Simulation summary

According to r²SCAN, In<sub>3</sub>S<sub>3</sub>Sb (Cm) has a density of 4.285 g/cm³, a mean distance to the nearest neighbour of 2.505 Å, a lattice constant a of 14.42 Å, a lattice constant b of 4.197 Å, a lattice constant c of 7.354 Å and a β of the conventional cell of 101.5 °.
At the HSE level, SrLaAg2Ga2 (P-3m1) (remark: doubtful: it relaxed to a cell whose proportions differ from the given one's by over 8%) shows a lowest optical phonon at the zone centre (negative if imaginary) of 72.36 cm⁻¹.
According to r²SCAN, CaLa2GeO (P4/mmm) (on the lattice of CaLa2SnO) has a density of states within about 0.2 eV of the Fermi level of 0.863 states/eV per atom, a Drude plasma energy (mean over directions) of 3.914 eV, a Drude plasma energy (in the basal plane) of 3.954 eV, a Drude plasma energy (along c) of 3.833 eV, a resistivity times mean free path, ρλ (mean over directions) of 13.73 10⁻¹⁶ Ω m² and a resistivity times mean free path, ρλ (in the basal plane) of 13.32 10⁻¹⁶ Ω m².
According to GGA-PBEsol, CaNNi (P4<sub>2</sub>/mmc) has a resistivity at 300 K of 4.1 μΩ cm.
At the r2SCAN+SOC level, Mg3La3Sc3CdIn2 (Imm2) shows a density of states within about 0.4 eV of the Fermi level of 0.803 states/eV per atom.
According to GGA-PBEsol, B<sub>2</sub>Co<sub>3</sub>Mn (Fmm2) has an energy of formation of -0.34 eV per atom.
At the r2SCAN+D3(BJ) level, S<sub>3</sub>W (P4/ncc) shows a volume of 24.0 Å³ per atom.
At the optB86b-vdW level, BrCaI<sub>3</sub>K<sub>2</sub> (Cm) (remark: doubtful: it includes the strain energy of another functional's geometry) shows an energy of mixing from K2CaBr4 and K2CaI4 in the C2/m structure of -5.421 meV/atom.